Relaxed structures from a DFT study of Cd on Ga's site at the threading edge (a-type) dislocation in GaN (P63mc)

They can include metastable forms and reference structures, such as a clean host or a free molecule. Learned potentials proposed many of the starting structures, and made any amorphous part.

The defect in the dipole's cell (CdGa339N340, charge -1), relaxed in r2SCAN:
680
Lattice="27.1075 0 -0.0001 1.6682 27.6389 -0.0003 0 0 10.3674" pbc="T T T"
Ga 22.846 0.243 0.001
Ga 16.112 0.296 0.001
Ga 26.239 0.382 0
Ga 12.715 0.483 0
Ga 2.54 0.555 0
Ga 5.941 0.695 0
Ga 9.312 0.669 0
Ga 14.493 3.063 -0.001
Ga 7.633 3.458 0
Ga 18.026 8.418 -0.001
Ga 14.933 8.546 0
Ga 4.521 17.374 -0.001
Ga 7.613 17.426 -0.001
Ga 10.702 17.378 0
Ga 12.333 20.104 -0.001
Ga 6.032 20.169 -0.001
Ga 9.192 20.176 -0.001
Ga 16.009 25.347 -0.001
Ga 26.278 25.284 -0.001
Ga 9.28 25.621 -0.001
Ga 21.163 19.191 0.111
N 18.025 8.425 1.948
N 21.158 8.38 1.947
N 24.297 8.429 1.947
N 14.928 8.561 1.947
N 27.405 8.572 1.945
N 3.319 8.797 1.937
N 11.912 8.777 1.94
N 6.135 9.195 1.888
N 9.095 9.175 1.891
N 19.625 11.172 1.938
N 22.694 11.171 1.937
N 16.584 11.303 1.94
N 25.741 11.301 1.939
N 1.627 11.533 1.938
N 13.595 11.526 1.94
N 4.562 11.828 1.923
N 10.666 11.816 1.925
N 7.618 11.942 1.919
N 21.158 13.915 1.925
N 18.141 14.027 1.93
N 24.18 14.015 1.928
N 15.172 14.282 1.938
N 27.152 14.275 1.937
N 3.023 14.522 1.934
N 12.199 14.521 1.935
N 6.072 14.659 1.933
N 9.157 14.658 1.933
N 19.671 16.706 1.909
N 22.648 16.688 1.907
N 16.746 17.031 1.935
N 25.574 17.011 1.933
N 1.46 17.241 1.937
N 13.756 17.252 1.939
N 4.516 17.384 1.94
N 7.613 17.433 1.941
N 10.707 17.389 1.941
N 21.167 19.451 1.906
N 23.904 19.749 1.929
N 18.414 19.773 1.932
N 26.9 19.947 1.934
N 15.414 19.973 1.936
N 2.888 20.087 1.943
N 12.328 20.108 1.944
N 6.034 20.167 1.946
N 9.191 20.175 1.946
N 19.481 0.172 1.966
N 22.843 0.208 1.968
N 16.116 0.263 1.97
N 26.24 0.349 1.963
N 2.539 0.523 1.964
N 12.715 0.455 1.967
N 9.312 0.649 1.971
N 5.941 0.674 1.97
N 17.838 2.919 1.963
N 21.154 2.89 1.962
N 14.494 3.038 1.965
N 24.487 2.951 1.962
N 0.753 3.087 1.963
N 11.092 3.238 1.97
N 4.17 3.275 1.968
N 7.633 3.449 1.982
N 19.527 5.625 1.957
N 22.788 5.632 1.957
N 16.263 5.697 1.96
N 26.07 5.718 1.958
N 2.288 5.878 1.962
N 12.959 5.85 1.964
N 9.556 6.123 1.976
N 5.704 6.151 1.973
N 17.552 22.539 1.969
N 24.736 22.501 1.967
N 14.175 22.749 1.958
N 28.13 22.7 1.955
N 4.335 22.835 1.955
N 7.613 22.895 1.955
N 10.883 22.867 1.956
N 19.437 25.11 1.978
N 22.847 25.085 1.977
N 16.003 25.319 1.965
N 26.286 25.252 1.963
N 2.579 25.429 1.96
N 12.618 25.512 1.963
N 5.945 25.567 1.961
N 9.278 25.6 1.963
N 21.139 22.281 2.229
Ga 19.49 2.016 2.592
Ga 16.146 2.107 2.593
Ga 22.829 2.05 2.593
Ga 26.199 2.183 2.593
Ga 12.758 2.297 2.595
Ga 2.495 2.36 2.595
Ga 5.926 2.532 2.598
Ga 9.334 2.507 2.598
Ga 21.158 4.729 2.592
Ga 17.879 4.758 2.592
Ga 24.446 4.788 2.592
Ga 0.662 4.92 2.592
Ga 14.577 4.876 2.593
Ga 4.056 5.111 2.596
Ga 11.202 5.076 2.598
Ga 7.643 5.313 2.635
Ga 16.43 7.535 2.594
Ga 19.577 7.463 2.593
Ga 22.742 7.47 2.592
Ga 25.899 7.553 2.593
Ga 1.901 7.699 2.594
Ga 13.331 7.676 2.595
Ga 4.912 7.91 2.593
Ga 10.319 7.889 2.595
Ga 21.159 10.212 2.591
Ga 18.068 10.26 2.592
Ga 24.254 10.264 2.592
Ga 15.02 10.402 2.592
Ga 27.31 10.41 2.591
Ga 3.197 10.637 2.588
Ga 12.029 10.621 2.589
Ga 6.114 10.983 2.587
Ga 9.114 10.969 2.588
Ga 19.622 12.996 2.587
Ga 22.694 12.994 2.586
Ga 16.588 13.137 2.588
Ga 25.736 13.133 2.588
Ga 1.609 13.377 2.587
Ga 13.613 13.373 2.588
Ga 4.581 13.64 2.59
Ga 10.645 13.632 2.59
Ga 7.615 13.742 2.59
Ga 21.156 15.723 2.578
Ga 18.125 15.85 2.581
Ga 24.194 15.835 2.58
Ga 15.184 16.131 2.586
Ga 27.14 16.121 2.585
Ga 3.024 16.351 2.589
Ga 12.196 16.352 2.59
Ga 6.076 16.479 2.59
Ga 9.151 16.479 2.591
Ga 19.705 18.52 2.559
Ga 22.615 18.497 2.557
Ga 16.85 18.885 2.584
Ga 25.467 18.861 2.582
Ga 1.376 19.078 2.586
Ga 13.836 19.092 2.588
Ga 4.478 19.214 2.588
Ga 10.744 19.221 2.589
Ga 7.614 19.262 2.589
Ga 19.239 21.499 2.597
Ga 23.042 21.466 2.6
Ga 15.8 21.783 2.575
Ga 26.496 21.75 2.574
Ga 2.713 21.912 2.583
Ga 12.498 21.936 2.585
Ga 5.987 21.998 2.587
Ga 9.24 22.006 2.587
Ga 21.138 24.165 2.617
Ga 24.603 24.33 2.58
Ga 17.677 24.371 2.581
Ga 28.024 24.525 2.585
Ga 14.271 24.582 2.586
Ga 4.288 24.668 2.588
Ga 7.617 24.732 2.589
Ga 10.93 24.704 2.589
Ga 22.831 26.94 2.59
Ga 19.456 26.967 2.589
Ga 26.235 27.086 2.591
Ga 16.05 27.159 2.591
Ga 2.537 27.261 2.591
Ga 5.933 27.409 2.591
Ga 9.29 27.447 2.592
Ga 12.649 27.357 2.592
Ga 7.609 8.456 2.718
N 21.159 4.748 4.549
N 24.445 4.809 4.549
N 16.437 7.532 4.539
N 19.579 7.465 4.54
N 22.741 7.473 4.539
N 25.892 7.552 4.537
N 1.882 7.689 4.532
N 13.348 7.664 4.535
N 4.875 7.884 4.522
N 10.352 7.862 4.525
N 7.607 8.161 4.511
N 18.063 10.247 4.533
N 21.159 10.204 4.533
N 24.259 10.253 4.532
N 15.012 10.382 4.533
N 27.318 10.392 4.532
N 3.207 10.616 4.528
N 12.019 10.599 4.53
N 6.128 10.941 4.505
N 9.098 10.925 4.507
N 19.614 12.978 4.524
N 22.701 12.977 4.523
N 16.571 13.114 4.527
N 25.753 13.111 4.526
N 13.595 13.348 4.531
N 1.627 13.353 4.529
N 4.596 13.616 4.522
N 10.628 13.606 4.524
N 7.614 13.719 4.519
N 21.155 15.696 4.507
N 18.105 15.82 4.513
N 24.214 15.805 4.511
N 15.17 16.103 4.529
N 27.154 16.094 4.527
N 3.037 16.33 4.53
N 12.183 16.33 4.531
N 6.081 16.464 4.53
N 9.146 16.463 4.53
N 22.641 18.441 4.471
N 19.677 18.465 4.475
N 25.472 18.828 4.52
N 16.845 18.853 4.524
N 1.38 19.061 4.534
N 13.833 19.073 4.535
N 4.481 19.206 4.537
N 10.742 19.211 4.538
N 7.614 19.257 4.538
N 15.785 21.789 4.547
N 26.511 21.758 4.546
N 2.716 21.922 4.546
N 12.496 21.941 4.548
N 5.988 22.007 4.546
N 9.24 22.014 4.547
N 19.49 2.046 4.557
N 16.142 2.139 4.558
N 22.832 2.082 4.555
N 26.202 2.218 4.554
N 12.753 2.33 4.56
N 2.498 2.394 4.558
N 9.329 2.532 4.569
N 5.928 2.557 4.568
N 17.881 4.777 4.551
N 0.657 4.944 4.55
N 14.581 4.896 4.553
N 4.051 5.138 4.56
N 11.204 5.102 4.562
N 7.638 5.325 4.594
N 19.166 21.516 4.586
N 23.12 21.479 4.586
N 21.133 24.232 4.609
N 17.662 24.413 4.554
N 24.613 24.373 4.552
N 14.264 24.609 4.553
N 28.03 24.558 4.551
N 4.292 24.693 4.551
N 10.927 24.724 4.552
N 7.618 24.752 4.552
N 19.448 27.009 4.561
N 22.835 26.979 4.561
N 26.241 27.125 4.556
N 16.041 27.196 4.558
N 2.542 27.298 4.555
N 5.937 27.438 4.558
N 12.642 27.386 4.559
N 9.288 27.472 4.559
Ga 19.48 0.192 5.186
Ga 22.841 0.234 5.184
Ga 16.116 0.288 5.184
Ga 26.238 0.38 5.183
Ga 12.716 0.483 5.184
Ga 2.539 0.554 5.183
Ga 5.941 0.695 5.184
Ga 9.313 0.669 5.184
Ga 17.839 2.936 5.183
Ga 21.154 2.908 5.183
Ga 24.486 2.974 5.182
Ga 0.75 3.116 5.182
Ga 14.495 3.06 5.182
Ga 4.169 3.307 5.181
Ga 11.093 3.266 5.182
Ga 7.633 3.457 5.184
Ga 19.53 5.633 5.181
Ga 22.786 5.641 5.18
Ga 16.269 5.704 5.18
Ga 26.064 5.729 5.178
Ga 2.28 5.889 5.173
Ga 12.967 5.858 5.175
Ga 9.555 6.145 5.172
Ga 5.706 6.178 5.17
Ga 18.026 8.418 5.183
Ga 21.158 8.376 5.182
Ga 24.296 8.424 5.182
Ga 14.933 8.546 5.183
Ga 27.4 8.559 5.182
Ga 3.31 8.776 5.18
Ga 11.92 8.754 5.182
Ga 6.164 9.139 5.159
Ga 9.062 9.118 5.161
Ga 19.621 11.161 5.182
Ga 22.697 11.16 5.182
Ga 16.575 11.286 5.182
Ga 25.75 11.286 5.181
Ga 1.637 11.512 5.179
Ga 13.586 11.504 5.18
Ga 4.58 11.801 5.176
Ga 10.646 11.788 5.176
Ga 7.617 11.918 5.174
Ga 21.158 13.9 5.179
Ga 18.128 14.009 5.18
Ga 24.193 13.998 5.179
Ga 15.158 14.261 5.178
Ga 27.167 14.256 5.177
Ga 3.038 14.502 5.18
Ga 12.184 14.499 5.181
Ga 6.078 14.645 5.18
Ga 9.15 14.643 5.181
Ga 19.659 16.675 5.175
Ga 22.66 16.659 5.174
Ga 16.739 17.014 5.175
Ga 25.581 16.996 5.174
Ga 1.466 17.225 5.181
Ga 13.75 17.235 5.182
Ga 4.52 17.374 5.183
Ga 7.613 17.426 5.183
Ga 10.703 17.378 5.183
Ga 18.442 19.746 5.174
Ga 23.876 19.721 5.169
Ga 26.879 19.938 5.18
Ga 15.435 19.963 5.182
Ga 2.878 20.086 5.181
Ga 12.338 20.104 5.183
Ga 6.031 20.169 5.183
Ga 9.194 20.175 5.183
Ga 21.104 22.35 5.235
Ga 24.737 22.529 5.174
Ga 17.544 22.568 5.178
Ga 28.12 22.721 5.176
Ga 14.183 22.765 5.178
Ga 4.33 22.853 5.18
Ga 7.614 22.909 5.181
Ga 10.888 22.88 5.181
Ga 19.425 25.146 5.196
Ga 22.852 25.116 5.196
Ga 16.007 25.346 5.183
Ga 26.278 25.282 5.183
Ga 2.575 25.459 5.182
Ga 12.621 25.534 5.182
Ga 5.945 25.59 5.182
Ga 9.28 25.62 5.183
Ga 21.166 19.187 5.3
N 22.845 0.211 7.149
N 26.241 0.351 7.147
N 2.54 0.523 7.148
N 17.838 2.919 7.147
N 21.154 2.891 7.146
N 14.493 3.039 7.148
N 24.488 2.953 7.145
N 0.753 3.088 7.146
N 19.527 5.625 7.141
N 22.788 5.632 7.14
N 16.263 5.698 7.143
N 26.07 5.718 7.142
N 2.288 5.878 7.146
N 12.959 5.851 7.148
N 18.025 8.425 7.131
N 21.158 8.38 7.131
N 24.297 8.43 7.131
N 14.929 8.561 7.131
N 27.405 8.572 7.129
N 3.319 8.797 7.12
N 11.911 8.777 7.123
N 6.135 9.195 7.072
N 9.095 9.175 7.075
N 19.625 11.173 7.122
N 22.694 11.171 7.121
N 16.585 11.303 7.124
N 25.741 11.301 7.122
N 1.628 11.532 7.121
N 13.595 11.526 7.123
N 4.562 11.828 7.106
N 10.666 11.816 7.108
N 7.618 11.942 7.103
N 21.158 13.917 7.108
N 18.142 14.028 7.113
N 24.18 14.016 7.112
N 15.172 14.281 7.121
N 27.153 14.273 7.119
N 3.023 14.521 7.118
N 12.199 14.52 7.119
N 6.072 14.659 7.117
N 9.157 14.658 7.117
N 19.672 16.712 7.095
N 22.648 16.693 7.092
N 16.744 17.028 7.116
N 25.577 17.007 7.113
N 1.462 17.24 7.121
N 13.755 17.252 7.123
N 4.517 17.383 7.123
N 7.613 17.433 7.124
N 10.707 17.389 7.124
N 21.168 19.467 7.093
N 23.922 19.725 7.091
N 18.4 19.756 7.096
N 26.906 19.946 7.119
N 15.41 19.974 7.122
N 2.891 20.087 7.126
N 12.326 20.108 7.127
N 6.034 20.167 7.129
N 9.19 20.175 7.13
N 24.774 22.514 7.132
N 17.514 22.553 7.135
N 28.138 22.702 7.135
N 4.337 22.836 7.137
N 14.167 22.752 7.138
N 7.613 22.895 7.138
N 10.881 22.868 7.139
N 15.996 25.323 7.149
N 26.291 25.255 7.147
N 2.581 25.431 7.143
N 12.615 25.514 7.147
N 5.945 25.568 7.145
N 9.278 25.601 7.147
N 19.481 0.169 7.154
N 16.113 0.267 7.15
N 12.713 0.457 7.151
N 9.311 0.65 7.154
N 5.941 0.675 7.154
N 11.092 3.239 7.153
N 4.17 3.275 7.152
N 7.633 3.449 7.166
N 9.556 6.123 7.159
N 5.704 6.151 7.157
N 21.11 22.327 7.201
N 19.409 25.126 7.155
N 22.868 25.093 7.155
Ga 19.706 18.529 7.747
Ga 22.614 18.504 7.745
Ga 19.49 2.017 7.777
Ga 16.144 2.11 7.778
Ga 22.83 2.052 7.776
Ga 26.2 2.184 7.777
Ga 12.757 2.299 7.779
Ga 2.496 2.36 7.779
Ga 5.926 2.533 7.782
Ga 9.333 2.508 7.782
Ga 21.157 4.729 7.776
Ga 17.879 4.758 7.776
Ga 24.447 4.789 7.775
Ga 0.662 4.92 7.776
Ga 14.576 4.877 7.776
Ga 4.056 5.111 7.78
Ga 11.202 5.077 7.781
Ga 7.642 5.313 7.819
Ga 16.43 7.535 7.777
Ga 19.577 7.463 7.776
Ga 22.742 7.47 7.776
Ga 25.899 7.553 7.776
Ga 1.901 7.699 7.777
Ga 13.331 7.676 7.779
Ga 4.912 7.91 7.776
Ga 10.319 7.889 7.779
Ga 21.159 10.213 7.775
Ga 18.068 10.26 7.776
Ga 24.253 10.264 7.775
Ga 15.02 10.402 7.776
Ga 27.31 10.411 7.775
Ga 3.198 10.636 7.771
Ga 12.029 10.621 7.773
Ga 6.114 10.983 7.771
Ga 9.114 10.969 7.772
Ga 19.623 12.997 7.771
Ga 22.694 12.995 7.77
Ga 16.589 13.138 7.772
Ga 25.736 13.133 7.771
Ga 1.61 13.376 7.77
Ga 13.612 13.373 7.771
Ga 4.581 13.64 7.773
Ga 10.644 13.631 7.774
Ga 7.615 13.742 7.773
Ga 21.155 15.726 7.761
Ga 24.194 15.836 7.764
Ga 18.126 15.852 7.764
Ga 15.182 16.128 7.769
Ga 27.142 16.117 7.768
Ga 3.026 16.35 7.773
Ga 12.195 16.351 7.774
Ga 6.076 16.478 7.774
Ga 9.151 16.478 7.774
Ga 16.84 18.877 7.769
Ga 25.479 18.85 7.767
Ga 1.382 19.077 7.771
Ga 13.832 19.091 7.772
Ga 4.48 19.214 7.772
Ga 10.743 19.22 7.773
Ga 7.614 19.262 7.773
Ga 23.173 21.446 7.753
Ga 19.13 21.491 7.754
Ga 15.778 21.785 7.765
Ga 26.52 21.751 7.763
Ga 2.718 21.912 7.767
Ga 12.493 21.936 7.768
Ga 5.988 21.998 7.77
Ga 9.239 22.007 7.771
Ga 21.131 24.208 7.782
Ga 24.613 24.336 7.776
Ga 17.663 24.379 7.776
Ga 28.028 24.527 7.771
Ga 14.266 24.584 7.771
Ga 4.29 24.669 7.771
Ga 7.617 24.732 7.773
Ga 10.928 24.704 7.772
Ga 22.837 26.944 7.783
Ga 19.447 26.974 7.783
Ga 26.237 27.089 7.775
Ga 16.047 27.163 7.776
Ga 2.538 27.263 7.775
Ga 5.933 27.41 7.775
Ga 9.289 27.448 7.776
Ga 12.648 27.358 7.775
Ga 7.609 8.456 7.902
N 16.137 2.147 9.741
N 19.49 2.052 9.74
N 22.837 2.09 9.739
N 26.204 2.219 9.738
N 12.752 2.332 9.744
N 2.498 2.395 9.742
N 17.88 4.779 9.734
N 21.159 4.75 9.733
N 24.447 4.812 9.732
N 0.657 4.944 9.734
N 14.579 4.899 9.737
N 4.051 5.138 9.743
N 11.204 5.103 9.746
N 16.437 7.532 9.723
N 19.579 7.466 9.724
N 22.741 7.474 9.723
N 25.892 7.553 9.721
N 1.882 7.689 9.716
N 13.348 7.665 9.718
N 4.876 7.884 9.705
N 10.352 7.862 9.709
N 7.607 8.16 9.695
N 18.063 10.247 9.717
N 21.159 10.204 9.716
N 24.259 10.253 9.716
N 15.012 10.382 9.717
N 27.318 10.392 9.715
N 3.207 10.616 9.711
N 12.018 10.598 9.714
N 6.129 10.94 9.688
N 9.098 10.924 9.691
N 19.615 12.978 9.707
N 22.701 12.977 9.707
N 16.57 13.112 9.711
N 25.754 13.11 9.709
N 1.629 13.35 9.713
N 13.592 13.345 9.714
N 4.597 13.615 9.706
N 10.627 13.605 9.707
N 7.614 13.719 9.703
N 21.154 15.695 9.69
N 18.103 15.817 9.697
N 24.215 15.804 9.695
N 15.163 16.095 9.712
N 27.161 16.087 9.71
N 3.04 16.329 9.713
N 12.18 16.328 9.715
N 6.081 16.463 9.713
N 9.145 16.462 9.714
N 22.646 18.443 9.659
N 19.669 18.465 9.661
N 16.821 18.829 9.708
N 25.494 18.807 9.705
N 1.389 19.058 9.717
N 13.823 19.07 9.719
N 4.484 19.205 9.72
N 10.739 19.21 9.721
N 7.614 19.256 9.721
N 23.301 21.42 9.689
N 18.984 21.452 9.691
N 15.752 21.79 9.735
N 26.543 21.76 9.733
N 2.726 21.922 9.73
N 12.485 21.942 9.731
N 5.99 22.007 9.73
N 9.238 22.014 9.73
N 17.661 24.414 9.746
N 21.135 24.383 9.71
N 24.616 24.375 9.744
N 14.26 24.611 9.738
N 28.033 24.56 9.735
N 4.294 24.694 9.735
N 10.925 24.725 9.736
N 7.618 24.752 9.736
N 19.433 27.033 9.75
N 22.852 27.007 9.748
N 26.245 27.129 9.739
N 16.038 27.2 9.742
N 2.543 27.3 9.738
N 5.937 27.439 9.741
N 12.641 27.388 9.743
N 9.288 27.472 9.742
N 9.328 2.533 9.753
N 5.928 2.558 9.752
N 7.637 5.326 9.778
Ga 6.164 9.139 10.343
Ga 9.062 9.118 10.345
Cd 21.143 22.198 10.326
Ga 19.48 0.195 10.364
Ga 17.838 2.938 10.366
Ga 21.156 2.91 10.366
Ga 24.488 2.978 10.366
Ga 0.751 3.116 10.365
Ga 4.169 3.307 10.365
Ga 11.092 3.267 10.366
Ga 19.53 5.633 10.364
Ga 22.787 5.642 10.364
Ga 16.268 5.705 10.363
Ga 26.065 5.73 10.362
Ga 2.281 5.889 10.357
Ga 12.966 5.859 10.359
Ga 9.555 6.146 10.355
Ga 5.707 6.178 10.354
Ga 21.159 8.376 10.366
Ga 24.296 8.425 10.365
Ga 27.4 8.56 10.366
Ga 3.31 8.775 10.364
Ga 11.919 8.754 10.366
Ga 19.621 11.161 10.366
Ga 22.697 11.16 10.365
Ga 16.575 11.285 10.366
Ga 25.75 11.285 10.365
Ga 1.638 11.511 10.363
Ga 13.585 11.503 10.364
Ga 4.581 11.801 10.359
Ga 10.646 11.788 10.36
Ga 7.617 11.917 10.358
Ga 21.158 13.9 10.362
Ga 18.127 14.007 10.363
Ga 24.193 13.997 10.363
Ga 15.155 14.257 10.362
Ga 27.169 14.251 10.362
Ga 3.039 14.501 10.364
Ga 12.183 14.498 10.364
Ga 6.079 14.644 10.364
Ga 9.15 14.643 10.364
Ga 19.657 16.674 10.357
Ga 22.66 16.659 10.356
Ga 16.73 17.003 10.361
Ga 25.589 16.985 10.36
Ga 1.468 17.223 10.364
Ga 13.748 17.233 10.365
Ga 18.407 19.731 10.36
Ga 23.908 19.705 10.36
Ga 26.889 19.936 10.362
Ga 15.424 19.961 10.363
Ga 2.883 20.086 10.366
Ga 24.764 22.523 10.364
Ga 17.523 22.558 10.363
Ga 28.134 22.722 10.363
Ga 14.17 22.767 10.364
Ga 4.335 22.854 10.365
Ga 7.614 22.91 10.365
Ga 10.884 22.881 10.365
Ga 22.828 25.129 10.365
Ga 19.451 25.153 10.366
Ga 2.577 25.46 10.366
Ga 12.62 25.535 10.366
Ga 5.945 25.591 10.366
